| Compound | Space group | Case | Theory | Result | experiment |
|---|---|---|---|---|---|
| tetragonal WIr2Ti | P4/mmm | - | r2SCAN | elastic tensor component C13 205.9 GPa; elastic tensor component C33 468.9 GPa; elastic tensor component C44 122.6 GPa; direction-averaged Drude plasma frequency 6.540 eV; unscreened plasma energy in the basal plane 6.694 eV; bare c-axis plasma frequency ωp,c 6.221 eV | - |
| cubic lanthanum hexaboride | Pm-3m | at p = 2.5 GPa | r2SCAN | bulk resistivity at room temperature 6.7 μΩ·cm | LaB6 (CaB6 type, Pm-3m) at ambient pressure: resistivity = 15 μΩ cm |